Crystal; Symmetry; Method; Calculated VBM–CBM gap [eV]
PtPd₃Ni₂Si₃; Amm2, #38; LAK; 0.00
Hf₂ZrSnSe₈; I4̄2m, #121; PBE; 0.44